Calculated properties

Within r2SCAN+rVV10, monoclinic BaAs2P (C2/m, no. 12) is found to have a √⟨u_a²⟩ of Ba at 298 K of 0.110 Å, a √⟨u_b²⟩ of Ba at 298 K of 0.112 Å, an rms vibrational amplitude of barium in the c direction at 298 K of 0.109 Å, a √⟨u_a²⟩ of As at 298 K of 0.111 Å, a √⟨u_b²⟩ of As at 298 K of 0.097 Å and an rms vibrational amplitude of arsenic in the c direction at 298 K of 0.109 Å. monoclinic LiSrBO3 (P2_1/c, no. 14) was studied in r2SCAN meta-GGA, where its √⟨u_a²⟩ of B at 298 K equals 0.088 Å, its √⟨u_b²⟩ of B at 298 K equals 0.078 Å, its rms vibrational amplitude of boron in the c direction at 298 K equals 0.083 Å, its √⟨u_a²⟩ of O at 298 K equals 0.109 Å, its √⟨u_b²⟩ of O at 298 K equals 0.092 Å and its rms vibrational amplitude of oxygen in the c direction at 298 K equals 0.099 Å. Within r2SCAN meta-GGA, SrYCuS3 (Pnma) is found to have a √⟨u_a²⟩ of Cu at 298 K of 0.102 Å, a √⟨u_b²⟩ of Cu at 298 K of 0.116 Å, an rms vibrational amplitude of copper in the c direction at 298 K of 0.111 Å, a √⟨u_a²⟩ of S at 298 K of 0.091 Å, a √⟨u_b²⟩ of S at 298 K of 0.083 Å and an rms vibrational amplitude of sulfur in the c direction at 298 K of 0.088 Å. alpha-Fe2SiO4 was studied in r2SCAN+U, where its √⟨u_a²⟩ of O at 298 K equals 0.089 Å, its √⟨u_b²⟩ of O at 298 K equals 0.089 Å and its rms vibrational amplitude of oxygen in the c direction at 298 K equals 0.076 Å. Within r2SCAN meta-GGA, monoclinic BaCl2·2H2O (P2_1/c, no. 14) is found to have a √⟨u_a²⟩ of Ba at 298 K of 0.129 Å, a √⟨u_b²⟩ of Ba at 298 K of 0.139 Å, an rms vibrational amplitude of barium in the c direction at 298 K of 0.126 Å, a √⟨u_a²⟩ of O at 298 K of 0.153 Å, a √⟨u_b²⟩ of O at 298 K of 0.139 Å and an rms vibrational amplitude of oxygen in the c direction at 298 K of 0.153 Å. Within r2SCAN+rVV10, monoclinic Mn2HfSe6 (C2/m, no. 12) is found to have a √⟨u_a²⟩ of Se at 298 K of 0.104 Å, a √⟨u_b²⟩ of Se at 298 K of 0.090 Å and an rms vibrational amplitude of selenium in the c direction at 298 K of 0.101 Å. orthorhombic Ca3Sn2O7 (Cmc2_1, no. 36) was studied in r2SCAN meta-GGA, where its √⟨u_a²⟩ of Ca at 298 K equals 0.077 Å, its √⟨u_b²⟩ of Ca at 298 K equals 0.084 Å, its rms vibrational amplitude of calcium in the c direction at 298 K equals 0.082 Å, its √⟨u_a²⟩ of Sn at 298 K equals 0.058 Å, its √⟨u_b²⟩ of Sn at 298 K equals 0.057 Å and its rms vibrational amplitude of tin in the c direction at 298 K equals 0.056 Å. Within r2SCAN+U, monoclinic NaFeMo2O8 (C2/c, no. 15) is found to have a √⟨u_a²⟩ of Na at 298 K of 0.171 Å, a √⟨u_b²⟩ of Na at 298 K of 0.134 Å, an rms vibrational amplitude of sodium in the c direction at 298 K of 0.139 Å, a √⟨u_a²⟩ of Fe at 298 K of 0.084 Å, a √⟨u_b²⟩ of Fe at 298 K of 0.094 Å and an rms vibrational amplitude of iron in the c direction at 298 K of 0.102 Å. Within r2SCAN+U, monoclinic FeAu3O6 (C2/m, no. 12) is found to have a √⟨u_a²⟩ of Fe at 298 K of 0.072 Å, a √⟨u_b²⟩ of Fe at 298 K of 0.066 Å, an rms vibrational amplitude of iron in the c direction at 298 K of 0.081 Å, a √⟨u_a²⟩ of Au at 298 K of 0.068 Å, a √⟨u_b²⟩ of Au at 298 K of 0.060 Å and an rms vibrational amplitude of gold in the c direction at 298 K of 0.072 Å. Within r2SCAN meta-GGA, monoclinic Ca2LuNbO6 (P2_1/c, no. 14) is found to have a √⟨u_a²⟩ of Ca at 298 K of 0.085 Å, a √⟨u_b²⟩ of Ca at 298 K of 0.080 Å, an rms vibrational amplitude of calcium in the c direction at 298 K of 0.091 Å, a √⟨u_a²⟩ of Lu at 298 K of 0.064 Å, a √⟨u_b²⟩ of Lu at 298 K of 0.061 Å and an rms vibrational amplitude of lutetium in the c direction at 298 K of 0.065 Å. tetragonal CuZn2AlSe4 (I-42m, no. 121) was studied in r2SCAN meta-GGA, where its rms vibrational amplitude of copper in the c direction at 298 K equals 0.127 Å, its rms vibrational amplitude of copper in a direction perpendicular to c at 298 K equals 0.128 Å, its rms vibrational amplitude of zinc in the c direction at 298 K equals 0.111 Å, its rms vibrational amplitude of zinc in a direction perpendicular to c at 298 K equals 0.111 Å, its rms vibrational amplitude of aluminum in the c direction at 298 K equals 0.093 Å and its rms vibrational amplitude of aluminum in a direction perpendicular to c at 298 K equals 0.097 Å. Within r2SCAN meta-GGA, La3GaOS5 (Pnma) is found to have a √⟨u_a²⟩ of O at 298 K of 0.090 Å, a √⟨u_b²⟩ of O at 298 K of 0.082 Å, an rms vibrational amplitude of oxygen in the c direction at 298 K of 0.089 Å, a √⟨u_a²⟩ of S at 298 K of 0.093 Å, a √⟨u_b²⟩ of S at 298 K of 0.091 Å and an rms vibrational amplitude of sulfur in the c direction at 298 K of 0.094 Å. triclinic KFeH4P4O14 (P-1, no. 2) was studied in r2SCAN+U+rVV10, where its √⟨u_a²⟩ of H at 298 K equals 0.152 Å, its √⟨u_b²⟩ of H at 298 K equals 0.171 Å, its rms vibrational amplitude of hydrogen in the c direction at 298 K equals 0.155 Å, its √⟨u_a²⟩ of P at 298 K equals 0.087 Å, its √⟨u_b²⟩ of P at 298 K equals 0.091 Å and its rms vibrational amplitude of phosphorus in the c direction at 298 K equals 0.089 Å. Within r2SCAN meta-GGA, Ca2ThSi8O20 (I422) is found to have an rms vibrational amplitude of calcium in the c direction at 298 K of 0.102 Å, an rms vibrational amplitude of calcium in a direction perpendicular to c at 298 K of 0.092 Å, an rms vibrational amplitude of thorium in the c direction at 298 K of 0.073 Å, an rms vibrational amplitude of thorium in a direction perpendicular to c at 298 K of 0.058 Å, an rms vibrational amplitude of silicon in the c direction at 298 K of 0.075 Å and an rms vibrational amplitude of silicon in a direction perpendicular to c at 298 K of 0.072 Å. trigonal SrZnMnF6 (P312, no. 149) was studied in r2SCAN+U, where its rms vibrational amplitude of strontium in the c direction at 298 K equals 0.087 Å, its rms vibrational amplitude of strontium in a direction perpendicular to c at 298 K equals 0.110 Å, its rms vibrational amplitude of zinc in the c direction at 298 K equals 0.119 Å, its rms vibrational amplitude of zinc in a direction perpendicular to c at 298 K equals 0.095 Å, its rms vibrational amplitude of manganese in the c direction at 298 K equals 0.119 Å and its rms vibrational amplitude of manganese in a direction perpendicular to c at 298 K equals 0.096 Å. Within r2SCAN meta-GGA, high-temperature clinoenstatite (MgSiO3) (C2/c) is found to have a √⟨u_a²⟩ of Mg at 298 K of 0.079 Å, a √⟨u_b²⟩ of Mg at 298 K of 0.076 Å, an rms vibrational amplitude of magnesium in the c direction at 298 K of 0.069 Å, a √⟨u_a²⟩ of Si at 298 K of 0.060 Å, a √⟨u_b²⟩ of Si at 298 K of 0.066 Å and an rms vibrational amplitude of silicon in the c direction at 298 K of 0.060 Å.